Calculated properties

1. Bi4TeSe5 [R-3m]: r2SCAN+rVV10 enthalpy of formation -0.39 eV atom⁻¹
2. Mo8RuZn [C2/m, No. 12]: r2SCAN enthalpy of formation 0.04 eV atom⁻¹
3. Ba3Ti3O6(BO3)2 [P-62m, No. 189]: r2SCANh enthalpy of formation -3.24 eV atom⁻¹
4. Nb2Se3 [P2_1/m, No. 11]: r2SCAN enthalpy of formation -1.00 eV atom⁻¹
5. GdBi5MnGe5Te15 [Cm, No. 8]: r2SCAN+rVV10 enthalpy of formation -0.30 eV atom⁻¹
6. sulvanite Cu3NbTe4 [P-43m]: r2SCAN enthalpy of formation -0.36 eV atom⁻¹
7. Heusler Ni2HfGa: r2SCAN enthalpy of formation -0.56 eV atom⁻¹
8. Cu4TiS4 [R3m]: HSE06 enthalpy of formation -0.76 eV atom⁻¹